## NaPdH4 (Cmmm, orthorhombic)
r2SCAN+rVV10 results
volume: 9.9 Å³/atom

## IrGa3 (Pnma, orthorhombic)
GGA-PBE results
density: 9.97 g/cm³
energy above competing phases: -4 meV/atom
cohesive energy: 4.16 eV/atom
states at Fermi level: 0.31 per eV per atom

## K3NbS4 (I-43m, cubic)
HSE results
energy of formation: -1.32 eV/atom

## BaPt2B (P4/mbm, tetragonal), wavelength: 633, thickness: 10
GGA-PBEsol results
contrast of the reflectance between polarisations at 633 nm: 17 points

## CoNiBe2 (Fm-3m, cubic)
r²SCAN results
resistivity at 300 K of a square wire 8 nm wide in r2SCAN: 13.6 μΩ cm

## lead nickelate (PbNiO3) (R3c, rhombohedral)
r2SCAN+U results
density: 8.81 g/cm³
energy above competing phases: -19 meV/atom

## InSCl (Pmmn)
r²SCAN results
electronic permittivity by r2SCAN: 4.97

## AgSn6As2P (R-3m, rhombohedral)
r2SCAN+rVV10 results
volume: 24.4 Å³/atom

## Na2TiO3 (C2/m, monoclinic)
HSE06, of the electrons alone, at long wavelengths results
refractive index: 1.832
birefringence: 0.293

## LiBa2OsO6 (Fm-3m)
r²SCAN results
width of the clear window above the lowest plasmon: 1.20 eV
width of the hyperbolic range of photon energy: 0.00 eV
chroma C*: 7
lightness L*: 58
redness a*: 0.00
yellowness b*: -7

## La2ON (P4/mmm, tetragonal)
r2SCAN+rVV10 results
energy of formation: -2.42 eV/atom

## Mg2NCl (R-3m)
r²SCAN results
density: 2.90 g/cm³